DFT results

* F₆NaRe (Fm3̄m), (110) face, 8.9 Å film: SevenNet-0 (machine-learned potential) surface energy 0.23 J/m²
* cesium hexafluoroiodate(V) (CsIF₆) (R3̄), (112̄0) face, 8.1 Å film: r²SCAN+SOC (remark: doubtful: it includes the strain energy of another functional's geometry) surface energy 0.00 J/m²
* AlPdTi (P6₃/mmc), (101̄0) face, 3.8 Å film: r²SCAN+SOC (remark: doubtful: it includes the strain energy of another functional's geometry) surface energy 2.00 J/m²
* aluminum telluride (Al₂Te₃) (Cc), (010) face, 19.0 Å film: hybrid DFT (HSE06) surface energy 0.30 J/m²
* HfMo₄Ta₅ (P4/mmm), (101) face, 9.5 Å film: hybrid DFT (HSE06) (remark: doubtful: it includes the strain energy of another functional's geometry) surface energy 3.01 J/m²
* MoNb₂Zr (P4/mmm), (110) face, 4.6 Å film: HSE03 (remark: doubtful: it includes the strain energy of another functional's geometry) surface energy 2.11 J/m²
* beta-lanthanum disulfide, (100) face, 12.1 Å film: DFT (LDA) (remark: doubtful: it includes the strain energy of another functional's geometry) surface energy 1.18 J/m²
* lanthanum diantimonide (LaSb₂) (P2₁/c), (010) face, 14.5 Å film: WC (remark: doubtful: it includes the strain energy of another functional's geometry) surface energy 0.79 J/m²
* N₃Sr₂V (C2/c), (001) face, 18.3 Å film: DFT (LDA) (remark: doubtful: it includes the strain energy of another functional's geometry) surface energy 1.11 J/m²
* CoCu₃Sn₆ (P2₁/c), (001) face, 13.7 Å film: DFT-PBEsol surface energy 0.88 J/m²
* CuNi₂Ti (P4/mmm), (110) face, 6.4 Å film: MACE-MPA-0 (machine-learned potential) surface energy 1.64 J/m²
* B₄TiZr (P6/mmm), (112̄0) face, 6.2 Å film: HSE12s (remark: doubtful: it includes the strain energy of another functional's geometry) surface energy 4.02 J/m²